- EuMg2Ag [Cmcm]: HSE06 density of states N(E) averaged over approximately EF ± 0.4 eV 0.490 states/eV per atom, spin polarization ratio near the Fermi energy 5.96 %, highest phonon frequency at q = 0 for the cell used in the calculation 218.3 1/cm, maximum spin magnetic moment on a single atom 7.018 μ_B
- ordered Hf0.5Ti0.5Pd3Zn2 [I4/mmm, #139]: PBEsol density of states N(E) averaged over approximately EF ± 0.4 eV 0.493 states/eV per atom, Hill shear modulus 51.17 GPa, Hill-averaged Young's modulus 139.3 GPa, highest phonon frequency at q = 0 for the cell used in the calculation 251.5 1/cm, Hill-averaged Poisson ratio 0.361, polycrystalline longitudinal elastic wave velocity vl 4.675 km s⁻¹
- Hf2Co [I4/mcm, #140]: optB88-vdW density of states N(E) averaged over approximately EF ± 0.4 eV 1.024 states/eV per atom
- LaCo2Ge2 [I4/mmm, #139]: PBEsol (remark: doubtful: it relaxed to a cell whose proportions differ from the given one's by over 8%) density of states N(E) averaged over approximately EF ± 0.4 eV 0.865 states/eV per atom
- Rh6GaSn [Cmmm]: SCAN+rVV10 density of states N(E) averaged over approximately EF ± 0.4 eV 0.925 states/eV per atom
- La2YCd3 [P-3m1, #164]: LDA density of states N(E) averaged over approximately EF ± 0.4 eV 1.064 states/eV per atom
- Ba2Pt [R-3m]: HISS density of states N(E) averaged over approximately EF ± 0.4 eV 0.529 states/eV per atom
- Zn2Hf2BiSb [Imma, #74]: PBEsol density of states N(E) averaged over approximately EF ± 0.4 eV 0.411 states/eV per atom, highest phonon frequency at q = 0 for the cell used in the calculation 182.8 1/cm, formation energy referenced to the P4/nmm phases of ZnHfBi and ZnHfSb 6.245 meV per atom
- VMo3 [Fm-3m, #225]: PBEsol density of states N(E) averaged over approximately EF ± 0.4 eV 0.559 states/eV per atom, Hill shear modulus 111.7 GPa, Hill-averaged Young's modulus 293.6 GPa, highest phonon frequency at q = 0 for the cell used in the calculation 279.4 1/cm, alloy formation energy referenced to the Im-3m phases of molybdenum and vanadium -96.67 meV per atom, Hill-averaged Poisson ratio 0.314
- ordered Ta5Mo0.5W0.5 [P-1, #2]: PBEsol density of states N(E) averaged over approximately EF ± 0.4 eV 1.108 states/eV per atom, highest phonon frequency at q = 0 for the cell used in the calculation 208.3 1/cm, formation energy referenced to the C2/m phases of Ta5Mo and Ta5W 0.279 meV per atom
- ordered Ta0.5Nb0.5W5 [P-1, #2]: r2SCAN+SOC density of states N(E) averaged over approximately EF ± 0.4 eV 0.350 states/eV per atom
- Y6Sb3Te2Se [C2/m]: r2SCAN density of states N(E) averaged over approximately EF ± 0.4 eV 0.382 states/eV per atom, highest phonon frequency at q = 0 for the cell used in the calculation 183.2 1/cm, formation energy referenced to the P4/mmm phases of Y2SbTe and Y2SbSe -2.658 meV per atom
- NbMo3Se2Te6 [P3m1]: rVV10 density of states N(E) averaged over approximately EF ± 0.4 eV 0.342 states/eV per atom, spin polarization ratio near the Fermi energy -3.85 %, Hill shear modulus 24.88 GPa, Hill-averaged Young's modulus 62.08 GPa, C11 116.7 GPa, C12 32.64 GPa
- Cr2PdNi3P3 [Amm2, #38]: PBEsol density of states N(E) averaged over approximately EF ± 0.4 eV 0.668 states/eV per atom, spin polarization ratio near the Fermi energy 10.11 %, Hill shear modulus 84.11 GPa, Hill-averaged Young's modulus 219.4 GPa, highest phonon frequency at q = 0 for the cell used in the calculation 411.1 1/cm, maximum spin magnetic moment on a single atom 1.524 μ_B
- TaWTi2S8 [P3m1, #156]: HSE06+D3(BJ) density of states N(E) averaged over approximately EF ± 0.4 eV 0.212 states/eV per atom
- AuAg4Sb [P2/m, #10]: HSE06 density of states N(E) averaged over approximately EF ± 0.4 eV 0.238 states/eV per atom
- In5N2PSbAs [Cm, #8]: WC density of states N(E) averaged over approximately EF ± 0.4 eV 0.123 states/eV per atom
- Cu4SnPbTe6 [Cm]: LDA density of states N(E) averaged over approximately EF ± 0.4 eV 0.337 states/eV per atom
- Fe4Co2Al3Si3 [Imm2, #44]: HSE06 density of states N(E) averaged over approximately EF ± 0.4 eV 0.112 states/eV per atom, Hill shear modulus 169.5 GPa, Hill-averaged Young's modulus 414.6 GPa, highest phonon frequency at q = 0 for the cell used in the calculation 442.1 1/cm, formation energy referenced to the Fm-3m phases of Co2AlSi and Fe2AlSi -44.47 meV per atom, Hill-averaged Poisson ratio 0.223
- Ta2Ni4Al3Ge3 [I4/mmm, #139]: HSE06 density of states N(E) averaged over approximately EF ± 0.4 eV 0.198 states/eV per atom, formation energy referenced to the P4/mmm phases of TaNi2Al3 and TaNi2Ge3 -59.67 meV per atom
- ordered TiGe0.5Si1.5 [P4/mmm, #123], on the lattice of W2GeSi3: HSE06 density of states N(E) averaged over approximately EF ± 0.4 eV 0.626 states/eV per atom
- Ba4Sr6PdPt [C2/m, #12]: LDA density of states N(E) averaged over approximately EF ± 0.4 eV 1.040 states/eV per atom
- ordered HgSn0.5Ge0.5As2 [I-42m, #121]: HSEsol density of states N(E) averaged over approximately EF ± 0.4 eV 0.070 states/eV per atom
- La3YNi4 [Cm, #8]: LDA density of states N(E) averaged over approximately EF ± 0.4 eV 0.818 states/eV per atom
- Cr2AlB2 MAB phase: OFR2 density of states N(E) averaged over approximately EF ± 0.4 eV 0.599 states/eV per atom
- LaRh2NiB [P4/mmm, #123]: HSE06 density of states N(E) averaged over approximately EF ± 0.4 eV 0.161 states/eV per atom, highest phonon frequency at q = 0 for the cell used in the calculation 599.0 1/cm
- Mo2Si [I4/mcm, #140]: vdW-DF3-opt1 density of states N(E) averaged over approximately EF ± 0.4 eV 0.749 states/eV per atom
- MgHg3RhNi [C2/m, #12]: PBEsol density of states N(E) averaged over approximately EF ± 0.4 eV 0.425 states/eV per atom, Hill shear modulus 43.03 GPa, Hill-averaged Young's modulus 112.6 GPa, highest phonon frequency at q = 0 for the cell used in the calculation 307.1 1/cm, formation energy referenced to the I422 phases of Mg4RhNi and Hg4RhNi -44.45 meV per atom, Hill-averaged Poisson ratio 0.308
- ordered Ga0.25Al1.75NSb [R3m, #160]: PBEsol density of states N(E) averaged over approximately EF ± 0.4 eV 0.304 states/eV per atom
- PtSi2 [Cmce], on the lattice of NiSi2: r2SCAN density of states N(E) averaged over approximately EF ± 0.4 eV 0.213 states/eV per atom
- AlCd [P-6m2, #187], 3 + 3 superlattice: HSE06 (remark: doubtful: differences from other cells or methods may come from unequal k-meshes, smearings or other settings) density of states N(E) averaged over approximately EF ± 0.4 eV 0.306 states/eV per atom
- Au3AgZn2 [P4/mmm, #123]: AM05 density of states N(E) averaged over approximately EF ± 0.4 eV 0.259 states/eV per atom